Simulation summary

With r²SCAN, we obtain for SrPd7Bi2P2 in C2/m a (ρλ)_max (worst transport axis) of 34.6 ×10⁻¹⁶ Ω m².
Calculations on Sn2Mg2K3Cs in Pm, no. 6 with r2SCAN+SOC yield a valence-band spin splitting of 1 meV, a spin-splitting energy ΔE (CB) of 8 meV and a linear spin-splitting coefficient of the conduction band of 0.39 eV Å.